Computed values

Calculations on the (110) surface of ZrRh5In4 in P4/mmm (6.9 Å film) with PET-OMAD-S (machine-learned potential) yield a surface energy of 1.22 J/m2. With r2SCANh, we obtain for Au incorporated on the Sn sublattice in rubidium tin chloride RbSn2Cl5 in Fmmm (1 out of 8) a computed widest gap near the Fermi level of 2.720 eV, a net spin moment of the cell of 1 μB and a largest spin moment on one atom of 0.234 μB. With HSE06, we obtain for neutral B at an interstitial site in SrCu intermetallic in Pnma (32 atoms per supercell) a density of states within about 0.4 eV of the Fermi level of 0.484 states/eV per atom. With HISS, we obtain for the lanthanum lutetium aluminum oxide La3LuAl4O12 in Im-3m (remark: doubtful: it includes the strain energy of another functional's geometry) an energy of mixing from LaAlO3 and LuAlO3 in the Pm-3m structure of 6.613 meV/atom. With PBEsol, we obtain for a (100) slab of SrAgZn2In intermetallic in Imm2 (8.6-Å-thick slab) a work function of 3.44 eV. With rMS-RPBEl, we obtain for Ca5Au2 intermetallic in P-1 a density of states within about 0.4 eV of the Fermi level of 0.781 states/eV per atom. Calculations on ordered Al0.5Ga0.5BiV2O8 in P1 with HSE06 yield a computed band gap of 3.11 eV. Calculations on a (10-10) slab of Sc3AgIn2 intermetallic in P-3m1 (12.8-Å-thick slab) with HSEsol yield a computed band gap of 0.00 eV. With mBEEF, we obtain for Nb incorporated on the Ag sublattice in chalcopyrite AGS in I-42d (1 out of 8) (remark: doubtful: it includes the strain energy of another functional's geometry) a substitution energy of 2.29 eV. With SevenNet-l3i5 (machine-learned potential), we obtain for the palladium nickel nitride Pd2Ni6N in Fm-3m an energy of formation of 0.00 eV/atom. Calculations on a (010) slab of Sc2PtPdGa4 intermetallic in Amm2 (4.2-Å-thick slab) with r2SCAN yield a surface energy of 1.49 J/m2. Calculations on Ca3Y in P4/nmm with r2SCAN+SOC yield a density of states within about 0.4 eV of the Fermi level of 1.170 states/eV per atom. Calculations on Sr incorporated on the K sublattice in ordered K0.5Na0.5RuO3 in C2/c (1 out of 4) with HSE06 (remark: not the ground state) yield a lattice constant a of 7.987 Å, a lattice constant b of 13.40 Å, a lattice constant c of 7.032 Å, a mean distance from the doped site to its 6 nearest neighbours of 2.569 Å and a change in volume per atom of -3.418 %. Calculations on a neutral vacancy on the O sublattice in potassium chromite in P63/mmc (32 atoms per supercell) with PBEsol+U (remark: not the ground state) yield a net spin moment of the cell of 24 μB and a largest spin moment on one atom of 2.965 μB. With r2SCAN, we obtain for Zn incorporated on the Mn sublattice in manganese germanide MnGe2 in I4/mcm (1 out of 8) (remark: doubtful: two programs disagree under PBEsol) a net spin moment of the cell of 13.62 μB. With HSEsol, we obtain for a (10-10) slab of Ca2MgAg3 intermetallic in P-3m1 (8.7-Å-thick slab) a computed band gap of 0.00 eV. With HSE06, we obtain for AuAg5Zn6 intermetallic in C2/m (remark: doubtful: it includes the strain energy of another functional's geometry) an energy of formation of -0.10 eV/atom. Calculations on In incorporated on the Au sublattice in CuAuSn intermetallic in I4/mmm (1 out of 10) with HSE06 yield a density of states within about 0.4 eV of the Fermi level of 0.267 states/eV per atom. Calculations on a (100) film of SrPdAl3 intermetallic (roughly 13 Å in thickness, outermost Al sites occupied by Ga) with HSE06 yield a computed band gap of 0.00 eV. With HSE06, we obtain for a (110) slab of RuNi2Cu2Al5 intermetallic in P4/mmm (6.3-Å-thick slab) a computed band gap of 0.00 eV. With HSE03, we obtain for P2WO8 in C2/m a computed widest gap near the Fermi level of 3.360 eV and a computed gap between filled and empty levels of 3.360 eV. With PBEsol, we obtain for C incorporated on the O sublattice (next to 1 Sn) in Ruddlesden-Popper barium orthostannate (1 out of 20) a net spin moment of the cell of 2 μB and a largest spin moment on one atom of 1.150 μB. With LDA, we obtain for the calcium palladium aluminum silicide CaPdAlSi2 in I-4m2 (remark: doubtful: it includes the strain energy of another functional's geometry) an energy of formation of -0.68 eV/atom. With PBEsol, we obtain for Fe incorporated on the Ir sublattice in strontium iridium cobalt silicide Sr2IrCoSi2 in P-4m2 (1 out of 4) a density of states within about 0.4 eV of the Fermi level of 0.584 states/eV per atom. With r2SCAN, we obtain for La substituting for Sr in Sr2CoMoO6 in I4/m (1 in 6) (remark: not the ground state) a density of states within about 0.4 eV of the Fermi level of 0.201 states/eV per atom, a spin polarisation near the Fermi level of -72.37 %, a net spin moment of the cell of 8 μB and a largest spin moment on one atom of 2.581 μB. With PBEsol, we obtain for a (110) slab of ScCoPdAl intermetallic in F-43m (8.7-Å-thick slab) a mean distance to the nearest neighbour of 2.545 Å, a distance between the film's outermost nuclei of 6.751 Å and a shortest distance between two atoms of 2.420 Å. Calculations on Pt incorporated on the Rh sublattice in Nb5Ir4Rh intermetallic in P4/mmm (1 out of 4) with r2SCAN yield a lattice constant a of 2.857 Å, a lattice constant c of 19.38 Å, a mean distance from the doped site to its 12 nearest neighbours of 2.832 Å and a change in volume per atom of 0.175 %. Calculations on a sheet of GeBiSbTe4 in C2/m (2 layers thick) with LDA yield a hole mass (harmonic mean over directions) of 0.357 m_e. Calculations on Ag incorporated on the Sn sublattice in ilmenite zinc metastannate (1 out of 8) with r2SCAN+rVV10 yield a substitution energy of 6.67 eV. Calculations on Ta2TiNb3Mo10 intermetallic in Amm2 with HSE06 yield a volume of 16.1 Å³/atom. Calculations on Mn substituting for Cd in chalcopyrite CdSiAs2 in I-42d (1 in 8) with DD-r2SCANH yield a computed widest gap near the Fermi level of 1.503 eV, a computed gap between filled and empty levels of 1.503 eV, a net spin moment of the cell of 5 μB and a largest spin moment on one atom of 4.453 μB. Experimentally, undoped CdSiAs2 (chalcopyrite, I-42d) has a band gap of 1.55 eV. Calculations on the (100) surface of HfTi4MoN6 in C2/m (9.1 Å film) with SOGGA (remark: doubtful: it includes the strain energy of another functional's geometry) yield a surface energy of 2.73 J/m2.